Computed values

K1 O3 S2 (space group Cc, no. 9), Cl(O) defect, site 4a at 0.12 0.06 0.44
functional: r²SCAN with HSE06 band edges
ε(0/-) − Ev: 2.81 eV
Ec − ε(0/-): 2.31 eV

C1 Si1, diffusion of interstitial phosphorus, 4H, q = +3
functional: CCSD(T) embedded in RPA+
remark: The region's orbitals weren't clearly set apart from the rest in both structures, so the two regions may not be alike; this method missed its lab check
ΔEm for migration in the (0 0 1) plane: 1.40 eV

Cd1 Te1, P(Te) defect
functional: HSE
remark: the host may rearrange around P_Te(+1)
ε(+/-) − Ev: 0.13 eV
Ec − ε(+/-): 1.38 eV

Hf1 O2, diffusion of interstitial silicon, monoclinic, q = +4
functional: RPA+ on HSE06's orbitals
remark: this method missed its lab check
ΔEm for migration in the (1 0 0) plane: 2.58 eV